Relaxed structures from a DFT study of these cases:
- Sc in place of one Ir atom in the top plane of the Ir(100) surface
- Sc in place of one Ir atom 1.8 Å below the Ir(100) surface
- Sc in place of one Ir atom 3.8 Å below the Ir(100) surface

They can include metastable forms, forms that only their symmetry keeps from distorting, and reference structures, such as a clean host or a free molecule. Many lattices were held, and may come from another functional. Learned potentials proposed many of the starting structures, and made any amorphous part.

A slab (47 Ir and 1 Sc atoms), relaxed in rev-vdW-DF2 with the first 16 atoms held:
48
Lattice="7.7231 0 0 0 7.7231 0 0 0 23.2" pbc="T T F"
Ir 1.931 0 5.5
Ir 5.792 0 5.5
Ir 0 1.931 5.5
Ir 3.862 1.931 5.5
Ir 1.931 3.862 5.5
Ir 5.792 3.862 5.5
Ir 0 5.792 5.5
Ir 3.862 5.792 5.5
Ir 0 0 7.431
Ir 3.862 0 7.431
Ir 1.931 1.931 7.431
Ir 5.792 1.931 7.431
Ir 0 3.862 7.431
Ir 3.862 3.862 7.431
Ir 1.931 5.792 7.431
Ir 5.792 5.792 7.431
Ir 3.865 1.931 9.362
Ir 7.719 1.931 9.362
Ir 1.93 3.865 9.362
Ir 5.792 3.864 9.35
Ir 3.864 5.792 9.35
Ir 7.72 5.792 9.351
Ir 1.931 7.72 9.362
Ir 5.792 7.72 9.35
Ir 0.005 0.005 11.288
Ir 3.856 0.005 11.287
Ir 1.931 1.931 11.301
Ir 5.792 1.931 11.264
Ir 0.005 3.857 11.288
Ir 3.856 3.856 11.287
Ir 1.931 5.792 11.264
Ir 5.792 5.792 11.287
Ir 5.792 0.012 13.194
Ir 5.792 3.849 13.194
Ir 0.012 5.792 13.194
Ir 3.849 5.792 13.194
Ir 1.931 0.028 13.271
Ir 0.028 1.931 13.271
Ir 3.833 1.931 13.27
Ir 1.931 3.833 13.271
Ir 5.792 1.93 15.049
Ir 3.906 3.905 15.046
Ir 7.678 3.905 15.046
Ir 1.93 5.792 15.049
Ir 3.906 7.678 15.046
Ir 7.678 7.679 15.046
Ir 5.792 5.792 15.055
Sc 1.929 1.93 15.478

A slab (47 Ir and 1 Sc atoms), relaxed in rev-vdW-DF2 with the first 16 atoms held:
48
Lattice="7.7231 0 0 0 7.7231 0 0 0 23.2" pbc="T T F"
Ir 1.931 0 5.5
Ir 5.792 0 5.5
Ir 0 1.931 5.5
Ir 3.862 1.931 5.5
Ir 1.931 3.862 5.5
Ir 5.792 3.862 5.5
Ir 0 5.792 5.5
Ir 3.862 5.792 5.5
Ir 0 0 7.431
Ir 3.862 0 7.431
Ir 1.931 1.931 7.431
Ir 5.792 1.931 7.431
Ir 0 3.862 7.431
Ir 3.862 3.862 7.431
Ir 1.931 5.792 7.431
Ir 5.792 5.792 7.431
Ir 1.931 0 9.328
Ir 5.792 3.862 9.328
Ir 5.792 0 9.36
Ir 0 1.931 9.357
Ir 3.861 1.931 9.357
Ir 1.931 3.862 9.372
Ir 0 5.792 9.357
Ir 3.861 5.792 9.357
Ir 0 0 11.29
Ir 3.862 0 11.29
Ir 1.931 1.916 11.285
Ir 5.792 1.93 11.289
Ir 3.876 3.862 11.285
Ir 7.708 3.862 11.285
Ir 1.931 5.807 11.285
Ir 5.792 5.793 11.29
Ir 5.792 0 13.234
Ir 3.877 1.916 13.236
Ir 7.708 1.916 13.236
Ir 3.877 5.808 13.237
Ir 7.708 5.808 13.236
Ir 1.931 0 13.262
Sc 1.931 3.862 13.255
Ir 5.793 3.862 13.262
Ir 3.876 0 15.072
Ir 7.709 0 15.073
Ir 1.931 1.942 15.093
Ir 5.793 1.917 15.073
Ir 0.012 3.862 15.093
Ir 3.85 3.862 15.093
Ir 1.931 5.781 15.093
Ir 5.792 5.807 15.072

A slab (47 Ir and 1 Sc atoms), relaxed in rev-vdW-DF2 with the first 16 atoms held:
48
Lattice="7.7231 0 0 0 7.7231 0 0 0 23.2" pbc="T T F"
Ir 1.931 0 5.5
Ir 5.792 0 5.5
Ir 0 1.931 5.5
Ir 3.862 1.931 5.5
Ir 1.931 3.862 5.5
Ir 5.792 3.862 5.5
Ir 0 5.792 5.5
Ir 3.862 5.792 5.5
Ir 0 0 7.431
Ir 3.862 0 7.431
Ir 1.931 1.931 7.431
Ir 5.792 1.931 7.431
Ir 0 3.862 7.431
Ir 3.862 3.862 7.431
Ir 1.931 5.792 7.431
Ir 5.792 5.792 7.431
Ir 1.935 0 9.361
Ir 5.788 0 9.361
Ir 0 1.935 9.361
Ir 3.862 1.92 9.357
Ir 1.92 3.861 9.357
Ir 5.803 3.862 9.357
Ir 0 5.788 9.361
Ir 3.862 5.803 9.357
Ir 0.001 0 11.305
Ir 3.862 0 11.302
Ir 1.91 1.91 11.3
Ir 5.814 1.91 11.3
Ir 0 3.862 11.302
Sc 3.862 3.861 11.286
Ir 1.911 5.813 11.3
Ir 5.814 5.813 11.3
Ir 1.941 0 13.263
Ir 5.784 0 13.263
Ir 0.001 1.939 13.263
Ir 3.863 1.937 13.267
Ir 1.938 3.861 13.267
Ir 5.787 3.861 13.267
Ir 0.001 5.783 13.263
Ir 3.862 5.785 13.267
Ir 0.001 0 15.076
Ir 3.862 0 15.112
Ir 1.928 1.927 15.101
Ir 5.798 1.927 15.101
Ir 0.001 3.862 15.112
Ir 3.863 3.861 15.084
Ir 1.927 5.797 15.1
Ir 5.797 5.796 15.101
